W2MoTaS8 [P3m1] by PBE+D3(BJ) => ΔE$_{f}$ -1.02 eV atom⁻¹
RbGaH$_{4}$ [I-4m2, tetragonal] by MACE-MPA-0+D3(BJ) (machine-learned potential) => ΔE$_{f}$ -0.27 eV atom⁻¹
PdCoSi [Pm, monoclinic] by SevenNet-0 (machine-learned potential) => ΔE$_{f}$ -0.54 eV atom⁻¹
Sr$_{3}$FeN$_{3}$ [P6$_{3}$/m, hexagonal] by PET-OMat-S (machine-learned potential) (remark: not the ground state) => ΔE$_{f}$ -0.68 eV atom⁻¹
Sr$_{2}$PbTiO$_{6}$ [Fm-3m, cubic] by LDA => ΔE$_{f}$ -2.77 eV atom⁻¹
MgBi$_{2}$TiS$_{6}$ [R3, rhombohedral] by AM05 (remark: doubtful: it includes the strain energy of another functional's geometry) => ΔE$_{f}$ -0.79 eV atom⁻¹
YScIn2N4 [R-3m] by SCAN (remark: doubtful: it includes the strain energy of another functional's geometry) => ΔE$_{f}$ -0.99 eV atom⁻¹
SiO$_{2}$ [C2/c, monoclinic] by LDA => ΔE$_{f}$ -3.00 eV atom⁻¹; vs experimental value: SiO2 (phase not stated): formation enthalpy = -910.7 kJ/mol (298 K)
PdCo3Si4 [R3] by PBEsol (remark: doubtful: it includes the strain energy of another functional's geometry) => ΔE$_{f}$ -0.59 eV atom⁻¹
TiSi$_{2}$O$_{6}$ [C222, orthorhombic], P2 order with 67% unlike pairs by PBE (remark: doubtful: it includes the strain energy of another functional's geometry) => ΔE$_{f}$ -2.76 eV atom⁻¹
ordered RbNaSe$_{1.5}$S$_{1.5}$ [Cm, monoclinic] by PBE+D3(BJ) => ΔE$_{f}$ -0.76 eV atom⁻¹
TaMo$_{3}$C$_{4}$ [Pm-3m, cubic] by MACE-MPA-0 (machine-learned potential) => ΔE$_{f}$ -0.03 eV atom⁻¹
HfO2 [C2/m] by LAK (remark: doubtful: it includes the strain energy of another functional's geometry) => ΔE$_{f}$ -3.90 eV atom⁻¹; vs experimental value: HfO2 (monoclinic, P21/c): formation enthalpy = -3.9547 eV/atom (298 K)
Sr$_{2}$Ta$_{2}$O$_{7}$ [Fd-3m, cubic] by revPBE (remark: doubtful: it includes the strain energy of another functional's geometry) => ΔE$_{f}$ -2.97 eV atom⁻¹
Ba2CaWO6 [I4/m] by r2SCAN => ΔE$_{f}$ -3.10 eV atom⁻¹
Sc5AlN6 [P2/m] by optB88-vdW (remark: doubtful: it includes the strain energy of another functional's geometry) => ΔE$_{f}$ -2.09 eV atom⁻¹
Al5P3As2 [Cm] by PET-OMat-S (machine-learned potential) => ΔE$_{f}$ -0.57 eV atom⁻¹
CdMg4S5 [R3m] by PW91 => ΔE$_{f}$ -1.39 eV atom⁻¹
AgS$_{4}$Cl [I4$_{1}$/amd, tetragonal] by PET-OMat-S (machine-learned potential) => ΔE$_{f}$ 0.24 eV atom⁻¹
SrLaGaO$_{4}$ [I4mm, tetragonal] by PW91 (remark: doubtful: it includes the strain energy of another functional's geometry) => ΔE$_{f}$ -2.72 eV atom⁻¹
Pb$_{2}$AlTaO$_{6}$ [P4/mmm, tetragonal] by PBEsol => ΔE$_{f}$ -2.31 eV atom⁻¹
Pb$_{3}$HfZrO$_{7}$ [I4mm, tetragonal] by PBEsol => ΔE$_{f}$ -2.31 eV atom⁻¹
CuPt-type GaAs$_{0.5}$Sb$_{0.5}$ by PBE => ΔE$_{f}$ -0.22 eV atom⁻¹
ZrPdAuIn [P4mm, tetragonal] by PBEsol (remark: doubtful: it includes the strain energy of another functional's geometry) => ΔE$_{f}$ -0.51 eV atom⁻¹
Ag$_{3}$Cu$_{3}$Sn$_{2}$ [Pmm2, orthorhombic] by r2SCAN (remark: doubtful: it includes the strain energy of another functional's geometry) => ΔE$_{f}$ 0.10 eV atom⁻¹
TiNiSi$_{4}$ [P2/c, monoclinic] by MACE-MPA-0 (machine-learned potential) => ΔE$_{f}$ -0.31 eV atom⁻¹
In4AlBAs6 [P3m1] by PBE (remark: doubtful: it includes the strain energy of another functional's geometry) => ΔE$_{f}$ -0.04 eV atom⁻¹
AsP3 [Cm] by rVV10 => ΔE$_{f}$ 0.03 eV atom⁻¹
ZrCo$_{6}$Ge$_{3}$Si$_{3}$ [P-6m2, hexagonal] by MS2 (remark: doubtful: it includes the strain energy of another functional's geometry) => ΔE$_{f}$ -0.47 eV atom⁻¹
Sr2SiCO6 [R32] by SevenNet-l3i5+D3(BJ) (machine-learned potential) => ΔE$_{f}$ -2.52 eV atom⁻¹
Li2AgF3 [P63/mcm] by WC => ΔE$_{f}$ -2.31 eV atom⁻¹
ordered AlAs$_{0.5}$Sb$_{0.5}$ [P3m1, trigonal] by LDA+SOC => ΔE$_{f}$ -0.27 eV atom⁻¹